Compound	Symmetry	System	Theory	Remark	Result
Tb7MnBr12	R-3	-	r²SCAN	-	E_form -1.8 eV per atom
Sc6FeCu5	Immm	gap: HSE06, wavelength: 193, period: 50, width: 15, height: 150	Meep, on r2SCAN	-	WGP ER (λ = 193 nm) 36.4 dB; wire-grid polarizer transmittance at 193 nm 48 %
MnY₃O₇	C222₁, orthorhombic	-	r²SCAN	without LO-TO splitting	maximum zone-center phonon frequency (no LO-TO splitting) 685 cm⁻¹
RhTiAs	Pnma, orthorhombic	(112) face	GGA-PBEsol	-	surface energy per unit area 1.8 J m-2
V₂MgO₆	P1̄, triclinic	-	r2SCAN+U with the gap of HSE06, with independent particles	-	k_film(365 nm) 0.00; film refractive index at 365 nm 2.47
Sr2CaTeO6	P21/c	-	GGA-PBEsol	-	magnetization M 0.0 μB/atom
Zn₇Ag₂	Cmcm, orthorhombic	-	r²SCAN	-	magnetization M 0.0 μB/atom
W₇Hf	Im3̄m, cubic	-	r²SCAN	-	E_form 0.0 eV per atom